[HSE06 at r²SCAN's lattice] 4H-SiC, Ge–C complex (Ge(Si)–C(Si)), 4H polytype, charge 0, Cs symmetry, local vibrational mode: the highest of 4, mostly of atoms other than the defect's C, in a phonon gap (remark: its lab check passed, but had no case like this): ω_harm = 731 cm^-1
[ωB97M-V//ωB97X-D3(BJ)] gaseous FCO, name: fluoroformyl radical: energy change on structural relaxation of the cation after vertical ionization = -2.02 eV, change in the anion's energy on relaxing from the neutral's geometry (the anion is much stretched) = -0.97 eV
[r²SCAN+rVV10] Mo(110) (clean surface), MoCl5 adsorbed on a full inhibitor layer of butylphosphonic acid (bound by BuPO3H2 → PC4H10O3* + ½ H2; 5.9 per nm²), supercell area of 1.54 nm² (remark: the adsorbed precursor is ionized, so this holds only at about one per cell): minimum interatomic distance between Mo of the adsorbed molecule and H of the inhibitor layer = 2.77 Å, precursor Mo height above the top non-hydrogen atom of the undisturbed layer = 2.9 Å, sum of the Bader net atomic charges over the adsorbed molecule = -0.68 e
[r2SCAN] B in an interstitial site at the Si-terminated CoSi₂(111)–Ru(0001) coincidence boundary, 0.86 nm² of interface per solute atom, supercell with 7:13 surface cells, rotation angle 5.2°, in-plane strains in Ru of 2% and 2% (remark: not checked against measurements; an idealized interface, with no sites tried inside the Ru; the conductor would break within itself first): free-surface segregation energy from an interstitial site in bulk CoSi2 (negative if bound) (solute on the Ru fracture surface) = -2.84 eV
[r2SCAN] amorphous 1:1:4 indium-gallium-zinc oxide, O atom (bonded to 2 In, 1 Ga and 1 Zn; 2.82 Å from the defect) at interstitial H (charge +1; as a hydroxyl; nearest metals Ga at 2.4 Å, Zn at 2.6 Å, In at 2.6 Å, Ga at 3.1 Å and Ga at 3.5 Å) (remark: such values missed their lab check; a learned potential made the glass): ¹⁷O C_Q = 3.37 MHz, electric field gradient asymmetry parameter = 0.75
[r²SCAN ΔSCF on r²SCAN+rVV10 geometries] O-precovered Ru(0001) (0.25 ML, hcp sites, 2×2), surface Ru atom (bonded to 9 Ru, and to C and Al of the adsorbate; 1.1 Å below the adsorbate-free surface's top heavy atom) beside intact adsorbed AlMe3, at a coverage of 0.99/nm² (remark: its lab check passed, but had no case like this; partly dissociated, with a bond stretched by over 18%; at best metastable, as a reacted form is lower): Ru 3d5/2 BE (vs. EF, one-point calibration to experiment) = 279.62 eV, binding energy offset of the ruthenium 3d5/2 photoemission peak from the substrate's own peak = -0.37 eV, initial-state term of ΔEB(Ru 3d5/2) relative to the substrate line = -0.38 eV, Ru 3d5/2 core-level shift from the substrate line (final-state part only) = 0.01 eV
[ωB97M-V//ωB97X-D3(BJ)] gaseous BCl2(OH2), name: aquadichloroboron: B 2s component of the MO hosting the attached electron after dissociation of the anion = 38 %, B 2p component of the MO hosting the attached electron after dissociation of the anion = 25 %, Cl 3p component of the MO hosting the attached electron after dissociation of the anion = 20 %, O 2p component of the MO hosting the attached electron after dissociation of the anion = 5 %, excess-electron orbital weight outside the occupied shells of the isolated atoms (dissociated anion) = 8 %, rms radius of the added electron's orbital after fragmentation of the anion = 1.8 Å
[LAK] Sn₄P₃ (space group R3̄m, #166), r2SCAN lattice parameters and atomic positions: mean Fermi velocity vF = 9.23 ×10⁵ m/s
[ωB97M(2)//PBE0-D3(BJ)] gas-phase reaction Ru(hfac)3 + H2O → Ru(OH)(hfac)2 + Hhfac, hfac: hexafluoroacetylacetonato (remark: not checked against measurements; the saddle lies below the separated products; a lower saddle may have been missed; the barrier from the reactants' complex may be much higher): enthalpy of activation at 298 K (one step, relative to separated reactants) = 110.8 kJ mol⁻¹
[HSE06 (relaxed in HSE06)] Cl on O's site in amorphous In-Ga-Zn oxide (In:Ga:Zn = 1:2:1), at an O site originally bonded to Zn at 1.99 Å, In at 2.16 Å, Ga at 2.18 Å, In at 2.23 Å (remark: a learned potential made the glass; not checked against measurements; one site in one model; includes a lasting rearrangement of the glass): transition level ε(1+/1−) measured down from the CBM = -0.02 eV
[r²SCAN on r²SCAN+rVV10 geometries] surface-fluorinated (1̄11)-oriented monoclinic HfO₂ (fluorine areal density 18.3 nm⁻²), reacted InMe3 (split into C2H6In (on F) and CH3 (on Hf)), at a coverage of 0.76/nm² (remark: the surface is metastable, as it has a lower form; other products may be lower): adsorbate-induced vacuum level shift relative to the adsorbate-free surface = -1.39 eV
[DD-RSH-CAM] Ge4Se3S (space group P-1), Al on Ge's site, an ordered alloy, on the 2i site with 1 S + 2 Se neighbours at a mean 2.53 Å (remark: this method missed its lab check): highest stable charge state = 1 e, lowest stable charge state = -1 e
[ωB97X-D3(BJ)] gaseous ReO(OH)⁻, doublet, anion of: hydroxooxorhenium: harmonic wave number ν̃ of vibration 1 of 6 in order of increasing energy = 125 cm^-1, harmonic wave number ν̃ of vibration 2 of 6 in order of increasing energy = 262 cm^-1, harmonic wave number ν̃ of vibration 3 of 6 in order of increasing energy = 364 cm^-1, harmonic wave number ν̃ of vibration 4 of 6 in order of increasing energy = 637 cm^-1, harmonic wave number ν̃ of vibration 5 of 6 in order of increasing energy = 1017 cm^-1, harmonic wave number ν̃ of vibration 6 of 6 in order of increasing energy = 3983 cm^-1
[ωB97M-V//PBE0-D3(BJ)] gas-phase reaction AsEt3 → AsHEt2 + C2H4 (remark: not checked against measurements): ΔH‡ (298 K), one step = 282.4 kJ mol⁻¹, ΔG‡ (298 K, 1 bar), one step = 280 kJ mol⁻¹, ΔG‡ (500 K, 1 bar), one step = 278 kJ mol⁻¹, ΔG‡ (700 K, 1 bar), one step = 276 kJ mol⁻¹
[r2SCAN] amorphous phase of InGaZnO₄ (3 K/ps quench), In atom (neighbours O at 2.05, 2.10, 2.15, 2.17 and 2.37 Å; nearest metal Ga at 3.03 Å; 4.1 Å from the defect) at an O vacancy holding one H (charge 0; as H on metal; the missing O was bonded to 1 In, 1 Ga and 1 Zn; nearest metals Zn at 1.7 Å, In at 2.0 Å, Ga at 2.4 Å, Ga at 3.4 Å and Ga at 3.6 Å) (remark: a learned potential made the glass; this form is never the stable one in HSE06): s contribution to the local spin moment in the PAW sphere = 0.002 electrons, p-orbital spin population in the atom's PAW sphere = -0.001 electrons, spin-up minus spin-down d occupation in the atom's PAW sphere = 0.000 electrons
[r²SCAN+rVV10] (100) face of silicon in the 2×1 reconstruction, with each dimer passivated by one NH₂ and one H and NH₂ confined to one side of the row, etch step (*Si)2(*SiH)Si(NH2) + HBr(g) → (*Si)2(*SiH)SiBr + NH3(g) (HBr replacing NH2), in-plane cell area of 1.18 nm² (remark: its k-points omit Γ, so the gap may be too wide): E_HOMO (slab, before reaction, vs. vacuum) = -4.54 eV, pre-reaction lowest unoccupied energy level of the slab with respect to vacuum = -3.02 eV, position of the slab's highest occupied electronic level after the step and loss of any gaseous product (vacuum level set to zero) = -4.85 eV, E_LUMO of the reacted slab (E_vac = 0, any gas product removed) = -3.29 eV
[ωB97M-V//ωB97X-D3(BJ)] gaseous Co(tmeda), name: (tetramethylethylenediamine)cobalt (remark: a ground state's spin is unsure; not a one-electron transition, so may not be a spectrum's first strong band): energy change on structural relaxation of the cation after vertical ionization = -0.27 eV
[r²SCAN on HSE06 geometries] monoclinic Ga₂O₃, P atom occupying an O lattice site (P(O)), charge +2, spin 1/2, on the O site with 3 Ga at a mean 1.91 Å, about C1 symmetry, nucleus: O with 3 Ga at 1.85 to 1.95 Å, 2.76 Å from the atom with the most spin (remark: this charge is never the stable one): ¹⁷O NQCC = 4.61 MHz, site spin magnetisation (Voronoi-cell integration) = 0.047 electrons
[transition-state theory on CCSD(T)//PBE0-D3(BJ)] gas-phase reaction RuF3 + H2 → RuHF2 + HF (remark: not checked against measurements; oxidative addition wasn't searched): decadic logarithm of the rate per molecule (s⁻¹) at T = 200 °C with 100 Pa of the co-reactant = -0.8, decadic logarithm of the rate per molecule (s⁻¹) at T = 300 °C with 100 Pa of the co-reactant = 0.0, decadic logarithm of the rate per molecule (s⁻¹) at T = 400 °C with 100 Pa of the co-reactant = 0.6
[ωB97M-V/SMD//B3LYP-D4] aqueous cleavage of the Sn-O bond of Sn(OH)3-OIn(OH)2(H2O) (a cluster model of an oxide of In, Ga, Zn or Sn, such as IGZO or ITO) by OH⁻, 1 M etchant, +3 explicit H2O, hydrolytic cleavage (remark: this method missed its lab check; the metal has fewer neighbors than in many solids, so may react far more easily than its film; the metal may hold too few waters; ωB97M-V's barriers on metals are below measured ones; forms with a further bridge, which can be much lower, were left out): gas-phase electronic contribution to the activation free energy at 25 °C = 88.4 kJ mol⁻¹, continuum solvation contribution to ΔG‡ at 25 °C = -43.0 kJ mol⁻¹, vibrational zero-point term in the activation Gibbs energy at T = 25 °C = -3.4 kJ mol⁻¹, thermal enthalpy component of the free energy barrier at 25 °C = 0.7 kJ mol⁻¹, ΔG‡ − ΔH‡ at 25 °C (entropic term, −TΔS‡) = -2.7 kJ mol⁻¹
[RPBE//rev-vdW-DF2] BBr3 adsorbed on W(110) (remark: the same calculation in rev-vdW-DF2 missed its lab check; some starts fell apart, so it may be short-lived): binding energy to the surface (negative if bound) = 0.09 eV, formation energy relative to HBr(g), BH₃(g) and H₂(g) = -1.76 eV
[r²SCAN+rVV10] bare (110) face of InP, surface In atom (bonded to 3 P; 0.7 Å below the surface's top heavy atom; one of 6 alike): minimum In–P bond length = 2.51 Å, d_max(In–P) = 2.52 Å
[r²SCAN ΔSCF on r²SCAN+rVV10 geometries] bare β-Si3N4(0001), C atom (bonded to 3 H and Si; one of 3 alike) of intact adsorbed SiMe3(NMe2), coverage 0.67 per nm² (remark: not checked against measurements; the surface is metastable, as it has a lower form; at best metastable, as a reacted form is lower): C 1s binding energy shift vs. C bound to 3 H and Si in gas-phase DMATMS = 0.51 eV, initial-state contribution to the C 1s core-level shift relative to C bonded to 3 H and Si in gas-phase SiMe3(NMe2) = 1.57 eV, ΔBE_FS(C 1s) (final-state term, vs C bonded to 3 H and Si in gas-phase Me3SiNMe2) = -1.06 eV
[r²SCAN-D4//ωB97X-D3(BJ)] gaseous Zn(CH2tBu)Cl, name: chloro(neopentyl)zinc (remark: not checked against measurements): adiabatic ionization energy = 9.04 eV, EA_adiab = 0.34 eV, VDE (anion) = 1.36 eV
[r²SCAN+rVV10] short-circuited MIM structure (insulator: wurtzite AlN(0001), electrodes: MoSi₂(110)), 8 cation planes thick, tetragonal MoSi2 strained to fit the film, abrupt single-domain model, polarized from bottom to top, with one N moved from the film's outermost layer into the electrode at the top interface, one per 75 Å², neutral cell, planes counted from the interface that the polarization points away from (remark: not checked against measurements; an electrode reconstructed): mean QTAIM charge of the cations in cation plane 1 = 2.39 e, mean QTAIM charge of the cations in cation plane 2 = 2.40 e, mean QTAIM charge of the cations in cation plane 3 = 2.40 e, mean QTAIM charge of the cations in cation plane 4 = 2.40 e, mean QTAIM charge of the cations in cation plane 5 = 2.40 e, mean QTAIM charge of the cations in cation plane 6 = 2.40 e
[scalar-relativistic Hartree-Fock] isolated system of one neutral hydrogen atom and one neutral indium atom, lowest-lying state found, measured from the free-atom dissociation limit (remark: not checked against measurements): interatomic potential at 0.25 Å = 648.3 eV, interatomic potential at 0.3 Å = 441.0 eV, interatomic potential at 0.35 Å = 306.3 eV, interatomic potential at 0.4 Å = 216.4 eV, interatomic potential at 0.45 Å = 155.7 eV, interatomic potential at 0.5 Å = 114.3 eV
[r2SCAN] sapphire (Al₂O₃), Ga–F complex (Ga(Al)–F(O)), charge state -1: atoms-in-molecules (AIM) charge of one aluminum atom 2.2 Å from the defect's center = 2.52 e, atoms-in-molecules (AIM) charge of one aluminum atom 2.3 Å from the defect's center = 2.52 e, atoms-in-molecules (AIM) charge of one aluminum atom 2.5 Å from the defect's center = 2.52 e, q_Bader(O) averaged over 3 atoms 2.6 Å from the defect center = -1.67 e, atoms-in-molecules (AIM) charge of one oxygen atom 2.7 Å from the defect's center = -1.62 e, atoms-in-molecules (AIM) charge of one oxygen atom 2.8 Å from the defect's center = -1.63 e
[r2SCAN] N on O's site in amorphous In-Zn oxide (In:Zn = 2:1), at an O site originally bonded to In at 2.10 Å, In at 2.18 Å, In at 2.26 Å, In at 2.26 Å (remark: a learned potential made the glass; not checked against measurements, and a related check on crystals missed; the RPA puts such levels lower in energy; one site in one model): transition level ε(1+/1−) measured down from the CBM = -0.07 eV
[HSE06 on r²SCAN geometries] amorphous 3:1:2 indium-gallium-zinc oxide, O atom (bonded to 4 Zn; 3.40 Å from the defect) at an O vacancy (charge +2; the missing O was bonded to 2 In and 2 Zn; nearest metals Zn at 2.1 Å, In at 2.4 Å, In at 2.5 Å, Zn at 2.5 Å and In at 3.2 Å) (remark: such values missed their lab check; a learned potential made the glass): ¹⁷O C_Q = -2.49 MHz
[rev-vdW-DF2//r²SCAN+rVV10] SiCl4 adsorbed on amorphous SiO2 with 4.1 Si-CH3 per nm², coverage 0.69 per nm², reacted: split into SiCl3 (on O) and Cl (on Si), 1 Si-Cl bond opened (remark: not checked against measurements; one small patch, and a learned potential made the glass; other products may be lower): reactive adsorption energy from the gas (negative if exothermic) = -1.51 eV
[r2SCAN] Cd (space group P6₃/mmc, #194), γ-line for a rigid shift of 1/3[21̄1̄0] on the (0001) plane: slip vector magnitude = 2.962 Å
[scalar-relativistic PBE0] isolated system of one neutral iron atom and one neutral antimony atom, lowest electronic state obtained, classical binary collision, repulsive part of the potential only, energy in the centre-of-mass frame (remark: not checked against measurements): momentum-transfer cross section at 100 eV = 4.47 Å², momentum-transfer cross section at 300 eV = 2.79 Å², momentum-transfer cross section at 1000 eV = 1.48 Å², momentum-transfer cross section at 3000 eV = 0.785 Å²